{"compound": "thin melt-and-quench SiO2 overlayer on the (110) surface of Os2Al3-type Ru2Al3", "system": "overlayer of 39 atoms/nm², configurational average (n = 2), 155 Å² surface supercell", "method": "r2SCAN + Boltzmann transport", "remark": "this method missed its lab check on pure metals; a learned potential made the layer", "drift-momentum loss fraction 1 − p on electron scattering (specular = 0)": 0.826, "dρ/d(1/t) per surface in the thick-film limit, averaged over transport directions [μΩ cm nm]": 42.06, "thickness-normalised excess resistivity Δρ·d for one surface of a thick film, current in the [1-10] direction [μΩ cm nm]": 27.15, "thickness-normalised excess resistivity Δρ·d for one surface of a thick film, current in the [001] direction [μΩ cm nm]": 56.97}
{"compound": "HfCl4 adsorbed on bare WC(0001), ending in W", "system": "coverage 1.14 per nm², intact", "method": "r2SCAN+rVV10", "remark": "partly dissociated, with a bond stretched by over 18%; at best metastable, as a reacted form is lower in r2SCAN+rVV10", "shortest Hf(adsorbate)-W(surface) bond length [Å]": 2.83, "shortest Cl(adsorbate)-W(surface) bond length [Å]": 2.56, "largest Δd(Hf-Cl) on adsorption [Å]": 0.516}
{"compound": "amorphous In-Ga-Zn-O (In:Ga:Zn = 5:1:6)", "system": "Zn atom (bonded to 4 O at 1.92 to 2.01 Å), defect-free, melt-quenched sample 1", "method": "r2SCAN with semicore states", "remark": "such values missed their lab check; a learned potential made the glass", "⁶⁷Zn quadrupolar coupling constant C_Q [MHz]": 18.1}
{"compound": "clean Cu(111) surface", "system": "tetrakis(dimethylamido)hafnium adsorbed on a full inhibitor layer of iodoethane (bound by EtI → C2H5* + I*; 2.7 per nm²), cell footprint 1.48 nm², gas pressure set to 10 Pa", "method": "transition-state theory on optB88-vdW//r2SCAN+rVV10", "remark": "not checked against measurements; with estimated vibrations", "log10 of the equilibrium site occupancy (fraction of sites) by the intact molecule at 250 °C, neglecting reactions": -7.5}
{"compound": "orthorhombic Pca2₁ ZrO2 with Ce on 6.25% of cation sites, the dopants ordered in consecutive neighbouring cation planes perpendicular to the polar phase's b axis", "system": "stress-free Zr30Ce2O64 supercell, uniform ferroelectric switching through the tetragonal phase", "method": "HSE06 on r2SCAN+rVV10 geometries", "computed Eg (at the transition state) [eV]": 4.2}
{"compound": "amorphous-phase InGaZnO4", "system": "Ga atom (with a share of the trapped electrons; neighbours O at 1.90, 1.91 and 1.95 Å; nearest metal In at 2.95 Å; 1.38 Å from the defect) at an O vacancy (charge 0; the missing O was bonded to 3 In and 1 Ga; nearest metals Ga at 1.4 Å, In at 1.9 Å, In at 2.2 Å, In at 2.6 Å and Ga at 3.4 Å)", "method": "DFT (r2SCAN)", "remark": "not checked against measurements; a learned potential made the glass; with the core hole its sign may differ", "initial-state Ga 1s core-level shift (CLS) from the mean Ga binding energy in the defect-free film [eV]": 0.45, "defect-induced initial-state shift in the Ga 1s binding energy of the same atom [eV]": 0.13}
{"compound": "breakdown of RhH(PF3)4* into RhH(PF3)3* and PF3* on an Rh(111) surface carrying a preadsorbed P layer of 5.1 atoms per nm²", "system": "1.57 nm² surface supercell", "method": "r2SCAN+rVV10//rev-vdW-DF2", "remark": "the same calculation in rev-vdW-DF2 missed its lab check on clean surfaces' barriers; the surface itself rearranges; the slab's lower magnetic state isn't used", "activation barrier for the back reaction starting from separately adsorbed products [eV]": 3.08}
{"compound": "a-GaZnO (Ga:Zn = 2:1)", "system": "Ga atom (neighbours O at 1.81, 1.86, 1.91 and 1.92 Å; nearest metal Ga at 2.78 Å; 2.18 Å from the defect) at an O vacancy (charge +2; the missing O was bonded to 3 Ga; nearest metals Ga at 2.2 Å, Ga at 2.2 Å, Ga at 2.8 Å, Ga at 3.3 Å and Zn at 3.4 Å)", "method": "LAK ΔSCF on r2SCAN geometries", "remark": "not checked against measurements; a learned potential made the glass; includes a lasting rearrangement of the glass; without the cell's charged background, about 0.2 eV higher per unit of positive charge", "gallium 2p core-level binding energy minus its mean value in the film without defects [eV]": 0.67}
{"compound": "B at the coincidence interface of Cu(111) with β-Si3N4(0001)", "system": "most stable interstitial site, one solute atom per 0.50 nm², matched at 9:1 surface cells, rotated by 0°, Si3N4 strained by -0.3% and -0.3%", "method": "DFT (r2SCAN)", "remark": "not checked against measurements; an idealized interface, with no sites tried inside the Si3N4", "energy change on moving the solute from an interstitial site in bulk Cu to the segregation site [eV]": -1.01}
{"compound": "the third transition state in the aqueous cleavage of the Si-N bond of SiF3-NHSiH3 (a cluster model of silicon nitride) by HF2⁻ with NH4⁺", "system": "3 further explicit waters, etchant at 1 mol/L, its parts already together, associative path; at this point: Si-F forms", "method": "ωB97M-V/SMD//B3LYP-D4", "Wiberg index of the scissile Si–N bond to the leaving group": 0.54, "IAO atomic charge at the Si centre [e]": 2.03, "partial charge on the leaving nitrogen from intrinsic atomic orbital analysis [e]": -0.98, "forming-bond Si–F Wiberg index": 0.06}
{"compound": "β-Si3N4", "system": "Mn_Si center, charge state -2, 5 unpaired electrons", "method": "DFT-PBEsol", "remark": "its small supercell probably lowers the symmetry", "on-site IFC of Mn (softest axis) [eV/Å²]": 13.6, "Mn self-force constant in the principal direction of intermediate stiffness [eV/Å²]": 15.7, "on-site IFC of Mn (stiffest axis) [eV/Å²]": 18.9}
{"compound": "cubic Y2O3", "space_group": "Ia-3", "system": "Ru on Y's site, on the 8a site with 6 O neighbours at a mean 2.28 Å", "method": "DFT (r2SCAN)", "nearest-neighbor Ru-O distance (charge state -4) [Å]": 2.06, "off-center displacement of Ru (charge state -4) [Å]": 1.31}